| Compound | Method | Internuclear separation of the reacting Re–Cl bond in the first reactant [Å] | Mayer's bond order for the reacting rhenium-chlorine bond in the first-listed reactant | net charge on the Re atom in reactant 1 by Hirshfeld partitioning [e] | Bond length r(Si–Si) for the reacting bond of reactant 2 [Å] | Bond order (Mayer) of the second reactant's Si-Si bond involved in the reaction | Hirshfeld partial charge on Si at the reaction site of the second reactant [e] |
|---|---|---|---|---|---|---|---|
| silyl-transfer reaction ReCl$_5$ + Si$_2$H$_6$ → Re(SiH$_3$)Cl$_4$ + SiH$_3$Cl in the gas phase | ωB97X-D3(BJ) | 2.29 | 1.04 | 0.46 | 2.33 | 0.95 | 0.2 |